Calculated properties

Ga2S3 (monolayer, structure type α-In2Se3), uniform polarization reversal at fixed lattice, starting with the fourfold metal below and sixfold above, s is the path length over all atoms / r2SCAN+rVV10 (remark: not checked against measurements) / height of the middle anion above the metals' mean at s = 0.3 Å: 0.32 Å / height of the middle anion above the metals' mean at s = 0.6 Å: 0.29 Å / height of the middle anion above the metals' mean at s = 0.89 Å: 0.25 Å / height of the middle anion above the metals' mean at s = 1.18 Å: 0.19 Å / height of the middle anion above the metals' mean at s = 1.46 Å: 0.13 Å / height of the middle anion above the metals' mean at s = 1.73 Å: 0.07 Å